Task: estimate the LDA result for a 2D form of vanadium selenide (VSe2) (P-3m1) (4 ML) (remark: not the ground state).
Answer: net spin moment 0.00 μB per atom

Task: estimate the PBE+D3(BJ) result for SbI3Cl3F5 (P1) (remark: doubtful).
Answer: electron effective mass m* 2.44 m_e

Task: estimate the r2SCAN result for Mg substituting for Cd in zinc-blende CdTe (F-43m) (1 in 16).
Answer: cell length a 6.552 Å, ⟨dNN⟩ (dopant site, 4-fold coordination) 2.797 Å and ΔV_atom/V_atom -0.272 %

Task: estimate the EAM (force field) result for a (001) slab of Co2CuAl intermetallic (C2/c) (4.1-Å-thick slab).
Answer: γ_surf 1.57 J m-2

Q: What does PBEsol give for Mg3SbAs (Cmme)?
A: The G_VRH is 24.33 GPa, the Hill-averaged Young's modulus is 61.86 GPa, the Γ-point frequency of the computational cell's topmost phonon branch is 326.7 cm⁻¹, the polycrystalline Poisson's ratio ν (Hill average) is 0.271, the polycrystalline P-wave velocity is 4.736 km/s and the S-wave velocity of the polycrystalline material is 2.653 km/s.

Task: estimate the PBEsol result for V_{N}^0 (next to 4 Hf and 2 Zr) in ordered Hf0.75Zr0.25N (Pm-3m) (pure-element reservoirs, 32-atom supercell).
Answer: E_form 3.48 eV

Q: What does r²SCAN+D3(BJ)-ATM+SOC give for Ge_{Si} (next to 1 Nb, 5 Pt and 2 Si) in niobium platinum silicide (NbPt2Si3) (Pmc21) (1/12 substitution)?
A: The N(E) within ~0.4 eV of EF is 0.291 states/eV per atom.

Task: estimate the PBE result for WMo (Cmmm).
Answer: cell length a 3.172 Å, length of lattice vector b 4.496 Å, c 4.470 Å, density 14.58 g/cm3, ⟨dNN⟩ 2.741 Å and minimum nearest-neighbour distance 2.741 Å